First-principles data

Crystal, Space group, Case, Method, Result, measured
NiMn, "P4/mmm, no. 123", fixed MnCu cell, r2SCAN meta-GGA, mean nearest-neighbor separation 2.630 angstrom; average nearest-neighbor distance at the 12-coordinate Ni site 2.635 angstrom, -
ZrHfY4N6, "C2/m, no. 12", under biaxial strain of -2.4% in the (001) plane, PET-MAD-S 1.6 (machine-learned potential), lowest zone-centre optic mode frequency (negative when imaginary) 122.1 cm⁻¹, -
Sc3Br2ClI6, Cm, -, vdW-DF3-opt2, average volume per atom 41.2 Å³ per atom, -
ordered Si0.5Ge0.5O2, "Cc, no. 9", under biaxial strain of +1.6% in the (001) plane, PET-OMat-S (machine-learned potential), average volume per atom 16.7 Å³ per atom, -
Cu2YLaSe4, "P-3m1, no. 164", -, r2SCAN meta-GGA, harmonic average of the effective mass of holes over crystal directions 0.634 m_e, -
BaTiAs2, P63/mmc, +2.4% biaxial strain in the (0001) plane, DFT (PBEsol), lowest zone-centre optic mode frequency (negative when imaginary) 66.61 cm⁻¹, -
K4SiGeSb4, "I222, no. 23", -, SevenNet-0 (machine-learned potential), lowest zone-centre optic mode frequency (negative when imaginary) 37.80 cm⁻¹, -
InSe, Pnnm, -, HSEsol, calculated Eg (direct) 1.661 eV, InSe (layered): smallest direct gap 1.42 eV (optical)